{"compound": "Mg2VRh5B2", "space_group": "P4/mbm", "system": "Ti substituting for V, 1 in 4", "method": "HSE03", "remark": "doubtful", "net spin moment of the cell [μB]": 2.253}
{"compound": "La₂Cl₅At", "space_group": "Pm", "system": "v_Cl× center (site 1 of 5), supercell of 32 atoms", "method": "DFT (PBEsol)", "net spin moment of the cell [μB]": 1, "largest spin moment on one atom [μB]": 0.139}
{"compound": "anti-Ruddlesden-Popper Na₄OI₂", "system": "Te_I center, sublattice concentration 1/10", "method": "rMS-RPBEl", "net spin moment of the cell [μB]": 1, "largest spin moment on one atom [μB]": 0.150}
{"compound": "PbFAt", "system": "Sb_Pb center in a sheet, sublattice concentration 1/8", "method": "DFT (PBEsol)", "net spin moment of the cell [μB]": 1, "largest spin moment on one atom [μB]": 0.322}
{"compound": "spinel CdIn₂O₄", "space_group": "Fd3̄m", "system": "Zn_In center, sublattice concentration 1/16", "method": "DFT (PBEsol)", "net spin moment of the cell [μB]": 1, "largest spin moment on one atom [μB]": 0.109}
{"compound": "monoclinic Ag₂CO₃", "system": "Ir_Ag center, 25% Ir substitution", "method": "hybrid DFT (HSE06)", "remark": "doubtful", "net spin moment of the cell [μB]": 0.400, "largest spin moment on one atom [μB]": 0.292}
{"compound": "2H-WTe₂", "space_group": "P6₃/mmc", "system": "Sn_Te center, sublattice concentration 1/16", "method": "TM", "remark": "doubtful", "net spin moment of the cell [μB]": 0.203, "largest spin moment on one atom [μB]": 0.025}
{"compound": "KICl₂", "space_group": "C2/c", "system": "Kᵢ× center, supercell of 32 atoms", "method": "DFT (r2SCAN)", "net spin moment of the cell [μB]": 1, "largest spin moment on one atom [μB]": 0.185}